First-principles data

clean m-ZrO2(-111), surface Zr atom (bonded to 6 O and H, and to N of the adsorbate; 1.3 Å below the adsorbate-free surface's top heavy atom) beside the adsorbed product of the step SiMe3(NMe2) → SiMe3* + NMe2*, adsorbate coverage of 0.75 per nm² by HSE06 ΔSCF on r²SCAN+rVV10 geometries (remark: its lab check passed, but had no case like this; the product may have lower forms; less sure for a transition metal in a compound) → Zr 3d5/2 binding energy shift relative to the substrate peak -0.18 eV